Computed values

According to r2SCAN+U, Sr4HfV3O12 (space group Pnnm) has a shear modulus μ of 99 GPa and a modulus of elasticity of 249 GPa.